Simulation summary

r2SCAN+rVV10 predicts that LiBiHg4S3 in No. 215 has a net moment of 0.00 μB per atom.
r2SCAN+rVV10 predicts that Bi4Te5 in No. 160 has a net moment of 0.00 μB per atom.
r²SCAN gives SrCaAgF5 in No. 63 a density of 4.71 g/cm³, an energy above competing phases of 20 meV/atom and a cohesive energy of 4.84 eV/atom.
r2SCAN+rVV10 predicts that the (20-25) surface of CsZr3F13 in R-3m has a surface energy of 0.37 J/m².
r²SCAN predicts that Sr3Mo2Al3 in Amm2 has a density of 3.68 g/cm³, an energy above competing phases of 99 meV/atom, a cohesive energy of 3.57 eV/atom and a states at Fermi level of 0.79 per eV per atom.
HSE gives LiYZrON2 in No. 160 a calculated band gap of 3.10 eV.
r²SCAN predicts that AcAg3Sc2O6 in No. 193 has a density of 6.37 g/cm³, an energy above competing phases of 87 meV/atom and a cohesive energy of 5.47 eV/atom.
r²SCAN gives RuAl2Si in C2/m a density of 5.17 g/cm³, an energy above competing phases of 58 meV/atom, a cohesive energy of 5.06 eV/atom and a states at Fermi level of 0.17 per eV per atom.
r2SCAN+U gives KBaMnFeVO5(PO4) in No. 12 a shear modulus of 25 GPa and a Young's modulus of 64 GPa.
r²SCAN predicts that Mg2ZrCr in No. 12 has a density of 3.90 g/cm³, an energy above competing phases of 203 meV/atom, a cohesive energy of 2.96 eV/atom and a states at Fermi level of 0.38 per eV per atom.
r²SCAN gives LiTcO4 in No. 216 a volume of 24.8 Å³ per atom.
r2SCAN+rVV10 predicts that SbSiSe4 in No. 12 has an energy of formation of -0.32 eV per atom.
r2SCAN+rVV10 gives Pd2Cu12Bi3 in No. 5 (NM calculation) a volume of 15.5 Å³ per atom.
r²SCAN predicts that GaSi in No. 216 has an energy of formation of 0.32 eV per atom.
r²SCAN predicts that TiWN3 in Cmcm (no spin) has a volume of 11.3 Å³ per atom.
r²SCAN predicts that YSi2N3 in No. 62 has a density of 3.86 g/cm³, an energy above competing phases of 221 meV/atom and a cohesive energy of 5.87 eV/atom.
r2SCAN+rVV10 predicts that LiGeTe2 in No. 166 has a volume of 24.5 Å³ per atom.
HSE gives La2Th4O11 in Cm a calculated band gap of 4.92 eV.
r²SCAN gives BaSnNbN3 in No. 19 a volume of 19.1 Å³ per atom.
r²SCAN gives ZrTiMn4 in No. 160 a density of 6.43 g/cm³, an energy above competing phases of 27 meV/atom, a cohesive energy of 4.00 eV/atom and a states at Fermi level of 0.69 per eV per atom.
HSE gives Gd2ZrO5 in No. 63 a calculated band gap of 5.48 eV.
r²SCAN gives Sc3WN5 in No. 2 an energy of formation of -1.56 eV per atom.
r²SCAN predicts that Mg2WFe in No. 129 (remark: the magnetic order is undecided) has a size of the spin polarisation at Fermi level of 20 % and a lead of parallel spins over the best other order of 0.0 meV per magnetic atom.
the RPA on the volume (on r2SCAN's orbitals) predicts that Fr4SnTe4 in No. 121 has a volume by the RPA of 51.64 Å³ per atom.
r²SCAN gives Co5Ni4C in No. 71 a volume of 10.3 Å³ per atom.
r²SCAN gives Zr5B4 in P-6m2 a volume of 14.7 Å³ per atom.
r²SCAN predicts that La9Cr2Ti4N18 in C2/m has an energy of formation of -1.53 eV per atom.
r²SCAN predicts that ScZn2Ga in No. 36 has a net moment of 0.00 μB per atom.
r²SCAN gives Ruddlesden-Popper Sr3Mo2O7 in I4/mmm a strongest hopping in the frontier d bands of 0.424 eV and a spread of the frontier d orbitals' levels of 0.02 eV.
r2SCAN+DMFT at 600 K with J = 0.95 eV and a fixed double counting, paramagnetic predicts that TaVFe4 in No. 216 (j: 0.95, double counting: fixed, bands: r2scan, kelvin: 600) has a paramagnet's gap by DMFT of 0.0 eV, a paramagnet's largest lasting local moment along one axis by DMFT of 1.19 μB and a largest instantaneous local moment along one axis by DMFT of 2.43 μB.
r²SCAN gives ZnGa2SiO6 in No. 74 a calculated band gap of 3.45 eV.
r2SCAN+rVV10 gives the (10-1) surface of (NO2)Cu2F5 in C2/c (remark: may be polar) a surface energy of 0.44 J/m².